Calculated properties

With r2SCAN on HSE06 geometries, we obtain for a pair made of a Ga vacancy and a Fe-on-Ga substitution in GaN (charge -3, spin 5/2, about C1 symmetry, nucleus: Fe with 4 N at 1.83 to 2.03 Å, part of the defect and with the most spin) (remark: transition-metal guests' couplings missed their lab check; the orbital term is left out, and may be large) a ⁵⁷Fe Fermi contact coupling of -8.38 MHz and an anisotropic ⁵⁷Fe hyperfine coupling constant b (A∥ = a + 2b) of 0.51 MHz.
With PBEsol on HSE06 geometries, we obtain for a Fe-on-Ti substitution in rutile (TiO₂) (charge +1, spin 3/2, about C2v symmetry, nucleus: Fe with 6 O at 1.77 to 2.04 Å, part of the defect and with the most spin) (remark: transition-metal guests' couplings missed their lab check; this charge is never the stable one; the ground state is unsure; the orbital term is left out, and may be large) a ⁵⁷Fe Fermi contact coupling of -13.5 MHz and an anisotropic ⁵⁷Fe hyperfine coupling constant b (A∥ = a + 2b) of -0.88 MHz.
Calculations on a Fe-on-Zr substitution in monoclinic ZrO₂ (P2₁/c) (charge 0, spin 2, about C1 symmetry, nucleus: Fe with 6 O at 1.82 to 2.31 Å, part of the defect and with the most spin) with PBEsol on HSE06 geometries (remark: transition-metal guests' couplings missed their lab check; the ground state is unsure; the orbital term is left out, and may be large) yield a ⁵⁷Fe Fermi contact coupling of -12.8 MHz and an anisotropic ⁵⁷Fe hyperfine coupling constant b (A∥ = a + 2b) of 3.53 MHz.
Calculations on a Fe-on-Si substitution in 4H-SiC (4H polytype, charge +1, spin 3/2, on the hexagonal site of Si, about C3v symmetry, nucleus: Fe with 4 C at 1.94 to 1.95 Å, part of the defect and with the most spin) with PBEsol on HSE06 geometries (remark: transition-metal guests' couplings missed their lab check; the ground state is unsure; not a gapped ground state in this method; the orbital term is left out, and may be large) yield a ⁵⁷Fe Fermi contact coupling of -7.99 MHz and an anisotropic ⁵⁷Fe hyperfine coupling constant b (A∥ = a + 2b) of 3.67 MHz.